Simulation summary

Q: What does HSE06 hybrid DFT give for O_i near the a-Al2O3/a-InGaZn4O7 interface (0.3 Å into the amorphous Al2O3 from interface 2, bonded to 1 Al + 1 O at charge 0, bonded to 2 Al + 1 Ga at charge -2) (remark: one site in one model; a metastable level; not converged with the cell's size; this method missed its lab check; includes rebonding)?
A: The mass-weighted structural difference between the equilibrium geometries in charge states 0 and -1 is 12.6 amu^½ Å.

Task: estimate the r2SCAN + harmonic transition-state theory result for an O vacancy near the interface of La-doped HfO2/SiO2 on Si(001) (0.2 Å into the amorphous HfO2 from interface 2, the first interface of SiO2 with HfO2, total charge +1, reaction: H in the O vacancy → the vacancy + H on a nearby anion) (remark: one path at one site in one model; only H's modes are counted; no tunnelling; not checked against measurements).
Answer: forward H/D kinetic isotope effect at 125 °C 2.3 and forward H/D kinetic isotope effect at 400 °C 1.8

Task: estimate the optB88-vdW//rev-vdW-DF2 result for an adlayer of CH2CHCH2 on Si-terminated PtSi(011) (axes b < a < c) (1.58 nm² cell) (remark: not checked against measurements; the surface itself rearranges; a forced packing, past saturation).
Answer: average formation energy per adsorbed species at 8.2 per square nanometre, relative to CH4 and H2 in the gas phase 3.04 eV and average formation energy per adsorbed species at 8.9 per square nanometre, relative to CH4 and H2 in the gas phase 3.31 eV

Task: estimate the HISS result for an ordinary bond between two As atoms in the near-interface region of Al2O3 on (001)-oriented, As-terminated In0.5Ga0.5As (1.2 Å into the In0.5Ga0.5As from interface 1, the upper As-terminated (001) face of In0.5Ga0.5As against Al2O3, total charge 0, reaction: among the atoms of As-As + HF, a step that breaks As-As, Al-O and F-H and forms As-As, As-H, Al-F and Al-F) (remark: one path at one site in one model; an end point may not be fully relaxed; not checked against measurements).
Answer: ΔE = E_final − E_initial -1.77 eV

Task: estimate the r2SCAN meta-GGA result for the N_O defect in melt-quenched amorphous InGaZnO4 (quench rate: 3 K/ps) (oxygen position formerly bound to one zinc (1.97 Å) and three indium atoms (2.10, 2.27, 2.45 Å)) (remark: a learned potential made the glass; not checked against measurements, and a related check on crystals missed; a single hole may be bound too weakly; one site in one model).
Answer: defect correlation energy U_eff 0.42 eV

Q: What does r2SCAN+rVV10 give for bis(ethylbenzene)molybdenum adsorbed on a full inhibitor layer of acetylacetone (enol) (bound by Hacac + NH2* → C5H7O2* + NH3; 3.4 per nm²) on a-Si3N4 slab terminated by NH2 (4.3 nm⁻²) and NH (4.3 nm⁻²) (supercell area of 1.16 nm²) (remark: one patch of a glass that a learned potential made; the slab has a lower form)?
A: The closest H···O contact, H of the molecule to O of an inhibitor is 2.27 Å, the vertical distance of the precursor's Mo above the undisturbed layer's highest heavy atom is 2.4 Å and the Bader charge of the adsorbate is 0.03 e.

Q: What does ωB97M-V//ωB97X-D3(BJ) give for cleavage of the MoO2–NH2 bond in gas-phase MoO2(NH2) (remark: not checked against measurements)?
A: The BDE at 0 K is 4.19 eV.

Q: What does optB88-vdW on rev-vdW-DF2 geometries give for an ordered monolayer of the thiol C11H24S (R-SH → RS* + ½ H2, R = undecyl) on clean platinum (111) surface (grafting density 5 molecules/nm², 1 per simulation cell) (remark: not checked against measurements; noisy by about 0.05 eV)?
A: The bare-surface work function Φ_0 is 5.99 eV.

Q: What does r2SCAN meta-GGA give for an O vacancy near the interface of SiO2 on the (0001) and (000-1) faces of 4H-SiC (0.9 Å into the amorphous SiO2 from interface 1, the Si face, (0001), of 4H-SiC against SiO2, total charge 0, reaction: Si-Si + H2O → Si-OH + H-Si) (remark: one path at one site in one model; the bonds that change differ from those named; an end point may not be fully relaxed; not checked against measurements)?
A: The energy of the initial state with respect to the neutral site plus free H2O is -0.38 eV and the final-state energy relative to the isolated neutral site and gas-phase H2O is -0.63 eV.

Task: estimate the ωB97M-V//r2SCAN+rVV10 result for the reaction O-[C3H9Si]* + Hf(NMe2)4 → O-Hf(NMe2)3* + [C3H9Si]NMe2 (Hf(NMe2)4 = tetrakis(dimethylamido)hafnium) at a full inhibitor layer of (dimethylamino)trimethylsilane (bound by SiMe3(NMe2) + H* → SiC3H9* + C2H7N; 3.0 per nm²), less one molecule per cell, on hydroxylated monoclinic ZrO2(-111), with 4.5 bridging OH per nm² (1.33 nm² cell) (remark: not checked against measurements; the separated products may be too high).
Answer: ΔE_rxn (separated reactants → separated products) -0.53 eV

Task: estimate the r2SCAN+rVV10 result for the band of the O-H stretch of weakly hydrogen-bonded OH bonded to Si (one mode per cell) at the reacting site after the step O-HfCl3* + N2H4 → O-HfCl2(NHNH2)* + HCl (earlier: HfCl4 binds at O-H and loses Cl as HCl) on low-cristobalite SiO2(101) (single-silanol coverage: 4.9 nm⁻²) (simulation cell of 1.6 nm²) (remark: such values missed their lab check in r2SCAN+rVV10; the product may have lower forms).
Answer: harmonic vibrational frequency 3738 1/cm and harmonic freq. (deuterated, H → D) 2723 1/cm

Q: What does HSE06-D3(BJ)//r2SCAN+rVV10 give for the reaction SiH2* → SiH* + H* (decomposition of an adsorbed fragment; the group's H moves to a surface Ge atom that is bonded to its site) bridging neighbouring atoms of two dimers in one row (Si and Si) on otherwise clean Si0.5Ge0.5(001)-2×1, strained to the lattice of Si (−2.0%) (2.36 nm² cell) (remark: r2SCAN+rVV10 missed its lab check on barriers; one random arrangement of the alloy; the reference surface relaxed to a lower form)?
A: The energy barrier is 1.22 eV and the backward reaction barrier is 0.66 eV.

Q: What does optB88-vdW//rev-vdW-DF2 give for the reaction RhH(PF3)* → Rh(PF3)* + H* on Rh(111) (remark: this method puts whole depositions too far uphill; a ligand is bound by another atom than usual)?
A: The reaction energy with each species adsorbed separately is 0.19 eV.

Q: What does a collision-limit estimate on ωB97M-V//PBE0-D3(BJ) give for the gas-phase reaction TiF3Cl → TiF3 + Cl (remark: not checked against measurements)?
A: The maximum possible log10 k∞ at 200 °C, k∞ in s⁻¹ is -25.0, the maximum possible log10 k∞ at 300 °C, k∞ in s⁻¹ is -17.7 and the maximum possible log10 k∞ at 400 °C, k∞ in s⁻¹ is -12.6.

Task: estimate the optB88-vdW//r2SCAN+rVV10 result for the reaction [C6H6N]* + Ru(tmm)(CO)3 → [C6H6N]Ru(tmm)(CO)2* + CO (Ru(tmm)(CO)3 = tricarbonyl(trimethylenemethane)ruthenium) at a full inhibitor layer of aniline (bound by aniline + OH* → C6H6N* + H2O; 4.2 per nm²) on amorphous HfO2 with 6.7 OH per nm² (1.19 nm² cell) (remark: not checked against measurements; from a constrained structure, not a true saddle; one patch of a glass that a learned potential made).
Answer: apparent barrier (transition state vs. separated reactants) 3.55 eV and surface reaction barrier starting from the adsorbed state 4.18 eV

Q: What does ωB97M-V//ωB97X-D3(BJ) give for the gas-phase dissociation OSiMe3 → SiMe3 + O (parent molecule: trimethylsiloxyl radical) (remark: not checked against measurements)?
A: The BDE at 0 K is 5.06 eV.

Task: estimate the r2SCAN meta-GGA result for C (Fd-3m) (in shear on (001) along [100], other stresses relaxed).
Answer: true stress in shear at 21% strain 107.9 GPa, true stress in shear at 24.5% strain 119.5 GPa and true stress in shear at 28% strain 128.2 GPa

Task: estimate the r2SCAN ΔSCF on HSE06 geometries result for an O atom (bonded to 1 Zn at 1.93 Å and 3 In at 2.15 to 2.21 Å; 2.5 Å from the defect's centre; 3.1 Å into the amorphous InGaZnO4 from the interface) at an O vacancy with added NH (charge 0; 1.2 Å into the amorphous InGaZnO4 from the interface) in a stack of a-Al2O3-coated a-InGaZnO4 (remark: atoms' shifts narrowly missed their lab check; one small model of the interface).
Answer: change in the same atom's O 1s binding energy on introducing the defect -0.13 eV

Task: estimate the LAK on r2SCAN geometries result for an In atom (neighbours O at 2.07, 2.10, 2.15, 2.21 and 2.21 Å; nearest metal Ga at 3.15 Å; 2.45 Å from the defect) at an O vacancy (charge +1; the missing O was bonded to 3 In and 1 Ga; nearest metals Ga at 2.1 Å, In at 2.1 Å, In at 2.3 Å, In at 2.5 Å and Ga at 3.3 Å) in a-In-Ga-O (cation ratio In:Ga = 1:1) (remark: not checked against measurements; a learned potential made the glass; the isotropic part lacks core polarization; this form is never the stable one in HSE06).
Answer: A_iso(¹¹⁵In) 145 MHz, ¹¹⁵In hyperfine coupling tensor principal component (smallest in magnitude) 139 MHz, principal value of A(¹¹⁵In) with the second-largest magnitude 142 MHz and largest-magnitude eigenvalue of the In-115 hyperfine matrix 156 MHz

Q: What does r2SCAN meta-GGA give for a substitutional C impurity at the O site paired with an O vacancy in bixbyite In2O3 (charge 0, C1 symmetry, atom: the defect's C, with 4 In as neighbours) (remark: the defect has a further local mode, which wasn't calculated)?
A: The maximum eigenvalue of the atom's 3×3 on-site Hessian block (all other atoms frozen) is 22.7 eV/Å², the self-force constant along the middle principal axis with the rest of the lattice frozen is 15.9 eV/Å² and the on-site force constant along the softest direction (all other atoms fixed) is 11.2 eV/Å².

Task: estimate the r2SCAN-D4//ωB97X-D3(BJ) result for the OH⁺ + Sn(OH) + 2e⁻ fragmentation channel of gas-phase Sn(OH)2 under electron impact (remark: not checked against measurements).
Answer: E_th (thermochemical, 0 K) 17.04 eV

Q: What does PBEsol on HSE06 geometries give for a vacancy of C next to a vacancy of Si in 4H-SiC (P63mc) (4H polytype, charge 0, spin 1, on the hexagonal site of Si and the quasi-cubic site of C, about Cs symmetry, nucleus: Si with 4 C at 1.83 to 1.90 Å, 1.83 Å from the atom with the most spin, mean of 2 alike) (remark: the ground state is unsure)?
A: The Voronoi atomic spin population ρ is 0.014 electrons.

Task: estimate the HSE06 on r2SCAN geometries result for a Ga atom (with a share of the trapped electrons; neighbours O at 1.94, 1.95, 1.97 and 2.19 Å; nearest metal In at 2.81 Å; 1.69 Å from the defect) at an O vacancy holding one H (charge -1; as H on metal; the missing O was bonded to 3 In and 1 Zn; nearest metals Ga at 1.7 Å, In at 1.7 Å, In at 2.5 Å, In at 2.9 Å and Zn at 3.2 Å) in amorphous InGaZnO_x (In/Ga/Zn molar ratio 4/1/1) (remark: such values missed their lab check; a learned potential made the glass; metals trap two of the electrons, and in HSE06 such forms are almost never as stable as charge +1; the sign means little, as η is near 1).
Answer: ⁷¹Ga NMR quadrupolar coupling parameter C_Q 9.0 MHz and η_Q 0.83

Q: What does DD-r2SCAN give for Sb on a lattice site paired with a Cl interstitial defect in diamond cubic Si (Fd-3m) (M_tot = 1 μ_B at q = +1, M_tot = 0 μ_B at q = 0, metastable state at q = 0) (remark: one charge is never the lowest (negative U); the pair isn't bound at some charges)?
A: The generalised configuration coordinate offset ΔQ between the +1 and 0 charge states is 6.76 amu^½ Å and the largest atomic displacement between the +1 and 0 charge states is 0.91 Å.